According to SevenNet-l3i5 (machine-learned potential), Sn<sub>2</sub>ZnO<sub>2</sub>Cl<sub>2</sub> [C2/m] has a volume of 21 Å³ per atom.

At the rev-vdW-DF2 level, CH<sub>4</sub>N<sub>2</sub>O [P4/nmm] shows an elastic constant C11 of 33.34 GPa, an elastic constant C12 of 13.48 GPa, an elastic constant C13 of 10.97 GPa, an elastic constant C33 of 53.04 GPa and an elastic constant C44 of -0.51 GPa.

At the PET-OMat-S+D3(BJ) (machine-learned potential) level, SrVI4 [P2/m] shows a volume of 37 Å³ per atom.

At the HSE06 hybrid DFT level, rock-salt lanthanum monobismuthide shows a density of states within about 0.4 eV of the Fermi level of 0.113 states/eV per atom.

According to r2SCAN meta-GGA, AuCu<sub>2</sub>GaS<sub>4</sub> [I-42m] (+2% biaxial strain in the (001) plane) has a density of states within about 0.2 eV of the Fermi level of 0.634 states/eV per atom, an energy relative to the unstrained cell of 2.886 meV/atom and a mean in-plane stress, positive in tension of 1.308 GPa.

At the GGA-PBEsol level, Ru2Rh2Cu2AlGa [P4mm] shows a density of 10.17 g/cm³, a mean distance to the nearest neighbour of 2.540 Å, a lattice constant a of 2.950 Å, a lattice constant c of 11.85 Å and a mean distance from the Rh site to its 8 nearest neighbours of 2.557 Å.

At the PET-OMAD-S+D3(BJ) (machine-learned potential) level, Kr (krypton) [P6<sub>3</sub>/mmc] shows a volume of 138 Å³ per atom.

In the lab, NbO2 (tetragonal, I41/a) shows a shear modulus of 97.19 GPa (296 K, Hill average from single-crystal constants, ultrasonic pulse), a Poisson's ratio of 0.318 (298 K, Hill average from single-crystal constants, ultrasonic pulse) and a longitudinal speed of sound of 7.877 km/s (298 K, Hill average from single-crystal constants, ultrasonic pulse). At the r2SCAN meta-GGA level, NbO<sub>2</sub> (niobium(IV) oxide) [I4<sub>1</sub>/amd] shows a density of states within about 0.2 eV of the Fermi level of 0.241 states/eV per atom, a shear modulus (Hill average) of 101.1 GPa, a Young's modulus (Hill average) of 259.5 GPa, an energy relative to the I41/a structure of 68.75 meV/atom, a Poisson's ratio (Hill average) of 0.284 and a longitudinal speed of sound in a polycrystal of 7.566 km/s.